First-principles data

According to PBEsol+SOC, hafnium on the zinc site in chalcopyrite zinc silicon arsenide (space group I4̄2d) (with 25% hafnium) has a computed largest Eg near the Fermi energy of 0.736 eV and a computed ε(lowest unoccupied) − ε(highest occupied) of 0.000 eV. As measured, undoped ZnSiAs2 (chalcopyrite, I-42d) has a band gap of 1.7 eV (298 K). At the v2-sregTM level, Ta₃WC₃(112̄0) surface (space group R3m) (4.6 Å slab) shows a computed energy gap of 0.00 eV. At the MS1 level, WPd₄(001) surface (space group I4/m) (9.6 Å slab) (remark: doubtful: it includes the strain energy of another functional's geometry) shows a surface formation energy of 2.33 J/m^2. According to MS-PBEl, the (010) surface of BaYCuSe3 (space group P21/m) (8.2 Å film) has a CBM depth below vacuum of 2.66 eV.